Fe2MnPd (Fm-3m), at 10 GPa by PBEsol → theoretical band-gap energy 0.00 eV
yttrium dodecaboride (YB₁₂) (Fm3̄m) by r²SCAN-L → average DOS within approximately ±0.4 eV of the Fermi level 0.077 states/eV per atom
ZnWN2 (P63mc), at 20 GPa by mBEEF → volume 9.9 Å³/atom
BaSrAgSb (F-43m), on the lattice of BaSrAgBi by PBEsol → median optical transition energy E_med 0.868 eV